DFT results

- C14 Laves phase Re$_2$Y: PBE average volume per atom 18.8 Å³/atom
- ZrWRu2P2 (P21/m), (101) surface: PET-MAD adsorption energy of intact N$_2$ from a machine-learned potential, with geometries optimized by the same potential -1.24 eV
- Au$_3$Pd/Re/Ir(111) heterostructure subjected to +2% strain at T = 90 °C: PBE d-band center -3.96 eV, minimum energy change for swapping with a second-layer atom 0.86 eV, CO–metal stretching vibration frequency in the atop geometry 397 cm-1, coverage of CO 0.25 ML
- tetragonal Ga$_3$S$_8$TlZn$_2$ (#81): r²SCAN+rVV10 ΔH$_f$ -0.76 eV atom⁻¹
- GaAs with 40% GaP, doped with 10^17.15 cm⁻³ C, grown at 600 °C with anion share 0.7: r²SCAN log₁₀ of the free-hole density n$_h$ in cm⁻³ 17.12, log10 of the compensating charge density in e/cm³ 13.87, supersaturation in energy terms 1.34 eV
- Si-polar (111) surface of zinc-blende SiC with CN at two-thirds of the sites and antimony at the rest: PBEsol (remark: counted from the hydrogen-terminated face) induced surface stress -5.19 N/m
- trigonal CuF$_6$Nb (#163): r2SCAN magnetic moment per atom 0.00 μ_B/atom
- cubic Ca$_3$NSb (#221): r²SCAN+rVV10 calculated density 3.77 g/cm³, energy above the convex hull of competing phases -136 meV atom⁻¹, cohesive energy per atom 4.18 eV atom⁻¹
- rhombohedral BiIO$_6$ (11$\bar{2}$6) surface (#146): r²SCAN+rVV10 VBM depth below vacuum (semi-local functional) 8.55 eV, EA (semi-local DFT) 6.97 eV
- lithium-doped ZnO with a dopant concentration of 10^17 cm⁻³, annealed at 950 °C after growth at 1300 °C, an anion share of 0.95 and a hydrogen partial pressure of 10^0 bar: HSE (33% exact exchange) defect energies in mass-action equations (remark: hydrogen from H2 or its compound with the anion, whichever gives it the lower chemical potential) electron chemical potential at room temperature 0.468 eV, log10 of the solid solubility limit in atoms/cm³ 20.74, supersaturation in energy terms -1.06 eV
- orthorhombic BiHf$_4$Y (#63): r2SCAN (remark: the magnetic order is undecided) magnetic moment per atom 0.08 μ_B/atom
- alpha-lanthanum sulfide: HSE06 calculated VBM–CBM gap 1.73 eV [experiment: La2S3 (phase not stated): band gap = 2.91 eV]
- rhombohedral AsNbSe$_2$ (#166): r2SCAN ΔH$_f$ -0.76 eV atom⁻¹
- rhombohedral Cu$_4$RbSn$_2$ (#166): r2SCAN calculated density 6.33 g/cm³, cohesive energy per atom 3.31 eV atom⁻¹, electronic density of states at the Fermi level N(E$_F$) 0.254 per eV per atom
- tetragonal AlGa$_2$Zr (#119): r2SCAN calculated density 6.20 g/cm³, cohesive energy per atom 4.27 eV atom⁻¹, electronic density of states at the Fermi level N(E$_F$) 0.27 per eV per atom
- tetragonal Ga$_2$Ir$_3$Sn$_2$ (#139): r2SCAN average volume per atom 16.7 Å³/atom